Computed values

orthorhombic AlAu2Ca in Pnma, no. 62 was studied in DFT (PBEsol) (remark: without LO-TO splitting), where its highest-frequency Γ mode without LO–TO splitting equals 310 cm⁻¹.
Within PBEsol+SOC, orthorhombic AlLa2Si in Amm2, no. 38 (remark: without LO-TO splitting) is found to have a highest-frequency Γ mode without LO–TO splitting of 341 cm⁻¹.
Within DFT (PBEsol), tetragonal Mo3Ta3C4 in P4mm, no. 99 (remark: without LO-TO splitting) is found to have a highest-frequency Γ mode without LO–TO splitting of 742 cm⁻¹.
Within DFT (PBEsol), HfNb2Si2 in P4/mbm (remark: without LO-TO splitting) is found to have a highest-frequency Γ mode without LO–TO splitting of 466 cm⁻¹.